formula, symmetry, method, hole mass (in the ab plane) [m_e], hole mass (along c) [m_e]
GaPSe4, I-4, r2SCAN+rVV10, 0.90, 0.63
P4O6S4, I-4c2, r2SCAN+rVV10, 2.3, 2.5